Computed values

Formula, Case, Method, Remark, σ_surf along the 5.06 Å cell vector (tension-positive convention) [N/m], Surface stress in the in-plane direction orthogonal to the 5.06 Å edge of the surface cell (positive values tensile) [N/m], "Absolute off-diagonal component of the surface stress tensor, with one axis along the 5.06 Å cell edge [N/m]"
"substrate-free Hf0.5Zr0.5O2 film 8 cation layers thick, cut parallel to the (112) plane of the tetragonal P42/nmc crystal", "indexed with a = 3.6 Å, b = 3.6 Å, c = 5.2 Å, alternating Hf/Zr layers, coverage of 3 HCl per 37 Å² surface cell on each side", r2SCAN+rVV10, not checked against measurements; it may have no barrier to the lower form; only metastable, -2.46, -0.47, 0.04